Computed values

[r2SCAN with a full core hole] InGaZnO4 in the amorphous state, mean spectrum of 8 random O atoms, defect-free, melt-quenched sample 8, broadened by 1 eV, energy scale aligned to the experimental peak of ZnO (remark: not checked against measurements; a learned potential made the glass): O K-edge XAS cross section at the maximum of the sole peak = 0.93 Mb